{"formula": "Au diffusion in bulk fcc Rh", "xc": "RPBE", "remark": "the same calculation in r2SCAN missed its lab check", "substitutional Au energy relative to the most stable Au site there [eV]": 0.00, "ΔE(Au_Rh–V_Rh) vs. the lowest-energy Au configuration there [eV]": 1.46}